wolfram (Im-3m, cubic), Br trapped at a vacancy, vacancies in equilibrium, under 1 bar of Br2, if no compound forms by PBEsol on rescaled r²SCAN geometries (remark: not checked against measurements) → log10 of the bromine solubility (atoms per host atom) at 100 °C -58.2, log10 of the bromine solubility (atoms per host atom) at 400 °C -33.9, log10 of the bromine solubility (atoms per host atom) at 800 °C -22.5